Computed values

Formula & System & Method & Remark & min. d(Ir–Ir), intracluster [Å] & d_min(H_surf) [Å] & Σq_Bader over the cluster atoms [e] & Total Hirshfeld spin moment of the cluster [μB] & Adhesion energy of the cluster to the support, without cluster relaxation energy (positive = attractive) [eV] \\
\hline
a 4-atom Ir cluster on TiN(111), with a full layer of NH in the places of the next N & lowest flat-lying form & r2SCAN+rVV10 & a lower flat form between the capping groups may have been missed; an idealized termination & 2.33 & 2.19 & -0.52 & 6.8 & 2.11 \\